low-density amorphous structure of InGaZnO4 at 5.24 grams per cubic centimetre, O atom (bonded to 3 In and 1 Ga at 1.84 to 2.34 Å), quenched sample no. 8, free of defects by LAK on r2SCAN geometries (remark: such values missed their lab check; a learned potential made the glass) -> NQCC C_Q for ¹⁷O -2.03 MHz